Calculations on a Ca atom occupying a Ga lattice site neighboring a P atom occupying a N lattice site in GaN (μ_tot(q = +2) = 1 μB, μ_tot(q = +1) = 0 μB, q = +2 in a metastable atomic configuration) with DD-r2SCAN (remark: it has rearranged away from the named sites; one charge is never the lowest (negative U)) yield a transition level above valence band (+2/+1) of 0.29 eV and a transition level below conduction band (+2/+1) of 3.40 eV.
With r2SCAN, we obtain for a Tc atom occupying an Al lattice site in alpha-Al2O3 (net spin moment: 2 μB for charge +2, 3 μB for charge +1) (remark: this method missed its lab check) a transition level above valence band (+2/+1) of 0.51 eV and a transition level below conduction band (+2/+1) of 6.64 eV.
Calculations on a Mo atom occupying a Ga lattice site in beta-Ga2O3 [C2/m, no. 12] (Ga site with 6 O ligands, mean bond length 2.00 Å, net spin moment 2 μB when the charge is +1 and 3 μB when it is 0) with HSE06 yield a transition level above valence band (+1/0) of 3.14 eV and a transition level below conduction band (+1/0) of 1.07 eV.
With HSE06, we obtain for W on Si's site in ZrSiO4 [I41/amd] (remark: spin-orbit coupling matters here, and is left out; less sure for a partly filled d or f shell; the carriers may be the host's own; a charge may not be stable; the host's gap may be too narrow) a transition level above valence band (-1/-4) of 5.89 eV and a transition level below conduction band (-1/-4) of 0.56 eV.
With DD-r2SCAN, we obtain for a Ga vacancy in GaSb (net spin moment: 1 μB for charge -2, 0 μB for charge -3) (remark: depends on the cell's size) a transition level above valence band (-2/-3) of 0.46 eV and a transition level below conduction band (-2/-3) of 0.25 eV.
With r2SCAN, we obtain for In on a lattice site neighboring a Fe interstitial in Si (net spin moment: 4 μB for charge +1, 3 μB for charge 0) (remark: one charge would lose its carrier to a band; this method missed its lab check) a transition level above valence band (+1/0) of -0.07 eV and a transition level below conduction band (+1/0) of 0.85 eV.
With DD-PBE0 on r2SCAN geometries, we obtain for Ti_i in Si-rich a-SiN:H with 13 at.% H (lowest-energy site per supercell, averaged over supercells) (remark: not checked against measurements; the glass is a bond-switching model) a transition level above valence band (+2/+1) of 1.10 eV and a transition level above valence band (+1/0) of 1.81 eV.
With HSE06, we obtain for a Mg atom occupying a Si lattice site neighboring a native C interstitial in 4H-SiC [P63mc, no. 186] (cubic-like Si lattice site (k), N↑ − N↓ = 1 at charge +1 and 0 at charge 0 (moments in μB), local-minimum but not lowest-energy structure at charge 0) (remark: it has rearranged away from the named sites) a transition level above valence band (+1/0) of 1.16 eV and a transition level below conduction band (+1/0) of 1.99 eV.